First-principles data

With r2SCAN, we obtain for Y2SnGe2 (Cmmm, #65) a ΔE_f of -0.72 eV atom⁻¹.

With r2SCAN, we obtain for NaAc2TaO6 (P21/c) an average volume per atom of 14.6 A^3/atom.